Li4RhH4 in I4/m, (001) surface, 4.1 Å film
functional: r²SCAN
electron work function: 3.0 eV

scandium tantalate (ScTaO₄) in C2/c, #15, neutral O vacancy (4-fold site), supercell size: 24 atoms
functional: GGA-PBE
average outward displacement of the defect's nearest neighbors: -0.016 Å
maximum atomic displacement in the host lattice: 0.163 Å

alpha-NaFeO2-type potassium bismuth sulfide (112̄0), 8.2 Å thick
functional: r²SCAN+rVV10
CBM depth below vacuum: 2.3 eV

GeSb2Se2Te2 in R3m, neutral Ge-on-Sb antisite (next to 3 Sb and 3 Te), 28-atom cell
functional: rev-vdW-DF2
average outward displacement of the defect's nearest neighbors: -0.105 Å
maximum atomic displacement in the host lattice: 0.276 Å

NiFe (101̄0) in R3̄m, #166, 5.0 Å thick
functional: GGA-PBEsol
spin polarisation of the electronic states near the Fermi level: -67.29 %
maximum local spin moment: 2.881 Bohr magnetons

BiNb₂SbS₄ in P3̄m1, #164, P on the S site (site 2 of 2), 1 out of 16
functional: SevenNet-l3i5 (machine-learned potential)
substitution energy E_sub: 0.8 eV

CdFeBr₄, two-dimensional structure
functional: HSE
maximum local spin moment: 3.662 Bohr magnetons

TaSiC₂ in P3m1, #156, neutral C vacancy (site 4 of 6), 36 atoms per supercell, pure elements as reference
functional: DFT-LDA
formation enthalpy: 2.2 eV

ordered W₀.₇₅Mo₀.₂₅S₁.₇₅Se₀.₂₅ in P3m1, #156, neutral native Se interstitial, 48 atoms per supercell, pure elements as reference
functional: MACE-MPA-0 (machine-learned potential)
remark: doubtful: it includes the strain energy of another functional's geometry
formation enthalpy: 3.4 eV

CsCl-type rubidium iodide (1 1 0) in Pm3̄m, #221, 9.2 Å thick
functional: GGA-PBEsol
ionization potential (IP): 4.9 eV
measured: RbI (Fm-3m): ionisation energy 7.12 eV (photoelectric threshold)

TaWSi4 in Cmmm
functional: GGA-PBEsol
N(E) within ~0.4 eV of E_F: 0.250 states/eV per atom

Li₂AgCd, (100) surface slab, slab thickness ca. 11 Å, Miller indices {110} in the underlying cubic lattice, Cu substitution at the outermost Ag positions
functional: GGA-PBEsol
electron work function: 3.7 eV

ordered InTe₀.₂₅Se₀.₂₅S₀.₅ in P3m1, #156, with -1.5% equibiaxial strain parallel to (0001) in the ordered crystal's frame
functional: PBE+D3(BJ)
unit cell dimension a: 3.976 Å
lattice parameter c: 16.72 Å

Ge₅Si₄C₃ in Cm, #8
functional: GGA-PBE
volume: 16 Å³/atom

monoclinic Nb₆C₅
functional: GGA-PBE
remark: doubtful: it includes the strain energy of another functional's geometry
formation enthalpy: -0.6 eV per atom

WZr₃Se₈ in Pmm2, #25
functional: GFN1-xTB (tight binding)
remark: doubtful: it relaxed to a cell whose proportions differ from the given one's by over 8%
N(E) within ~0.4 eV of E_F: 0.610 states/eV per atom
largest normal-mode wavenumber at the simulation cell's Brillouin-zone center: 253.3 cm^-1